DFT results

the MgO3Zr(11-20) surface [R3c] (alternative termination) was studied in r2SCAN, where its surface energy equals 1.70 J/m2.

the Be2P4PbSi(213) surface [I-4] was studied in r2SCAN (remark: may be polar), where its surface energy equals 0.88 J/m2.

the FeNbSe3(11-22) surface [P-31c] was studied in r2SCAN+rVV10 (remark: perhaps lowered by a distortion), where its surface energy equals 0.48 J/m2.

the Fe3MnZr2(10-14) surface [R-3m] was studied in r2SCAN, where its surface energy equals 2.35 J/m2.